Simulation summary

Ti₂MoAl₅ in #123, Zr on the Ti site (Zr_Ti) (site 2 of 2), 1 in 8 by LDA (remark: doubtful: it includes the strain energy of another functional's geometry) → substitutional energy 0.10 eV
LaRhPdGa₂ in #119, Ag on the Pd site (Ag_Pd), 1 in 5 by r²SCAN → substitutional energy 1.48 eV
Hf₆CN in #163, Zr on the Hf site (Zr_Hf), 1 in 24 by PET-OMat-S (machine-learned potential) → substitutional energy -0.01 eV
Fr₂TaCl₆ in #225, Br on the Cl site (Br_Cl), 1 in 24 by OFR2 (remark: doubtful: it includes the strain energy of another functional's geometry) → substitutional energy 0.35 eV
Cu₅Se₂O in #11, P on the Se site (P_Se), 1 in 8 by PBEsol → substitutional energy 0.30 eV
YSnF₇ in #4, La on the Y site (La_Y), 1 in 4 by r²SCAN (remark: doubtful: it includes the strain energy of another functional's geometry) → substitutional energy 0.16 eV
Li₄BaAs₂ in #166, Te on the As site (Te_As), 1 in 14 by N12 → substitutional energy -0.49 eV
IrRhZnAl in F-43m, Ni substituting for Rh, 1 in 8 by HSE06 (remark: doubtful) → substitutional energy 0.85 eV
MgCd₅S₆ in #156, Te on the S site (Te_S) (site 2 of 6), 1 in 18 by PBEsol → substitutional energy 0.79 eV
Mg₉In₄ in #87, Au on the Mg site (Au_Mg) (site 3 of 3), 1 in 27 by optB88-vdW (remark: doubtful: it includes the strain energy of another functional's geometry) → substitutional energy -0.70 eV
TiAl₃ in #12, Zr on the Ti site (Zr_Ti), 1 in 9 by PBEsol (remark: doubtful: it relaxed to a cell whose proportions differ from the given one's by over 8%) → substitutional energy 0.17 eV
SrCa2Pd2 in P4/mbm, Au substituting for Pd, 1 in 12 by r²SCAN → substitutional energy -0.44 eV